Simulation summary

Task: estimate the r2SCAN meta-GGA result for In6PAs5 (C222, No. 21) (+1% (100) biaxial strain).
Answer: total energy per atom referenced to zero strain 1.377 meV/atom and average in-plane stress (tensile positive) 0.794 GPa

Q: What does DFT-LDA give for ZnTiN2 (I-42d)?
A: The E_form is -1.1 eV/atom.